gaseous Fe(CO)4(NMe3), name: tetracarbonyl(trimethylamine)iron
functional: ωB97M-V//ωB97X-D3(BJ)
energy change on structural relaxation of the cation after vertical ionization: -0.83 eV

gaseous BH2(NiPr2), name: (diisopropylamino)borane
functional: ωB97M-V//ωB97X-D3(BJ)
energy change on structural relaxation of the cation after vertical ionization: -0.42 eV

gaseous W(C2Me2)(CO)5, name: (2-butyne)pentacarbonyltungsten
functional: ωB97M-V//ωB97X-D3(BJ)
energy change on structural relaxation of the cation after vertical ionization: -0.28 eV

gaseous YCl2(NMe2), name: dichloro(dimethylamido)yttrium
functional: ωB97M-V//ωB97X-D3(BJ)
energy change on structural relaxation of the cation after vertical ionization: -0.61 eV
E(anion//anion) − E(anion//neutral): -0.14 eV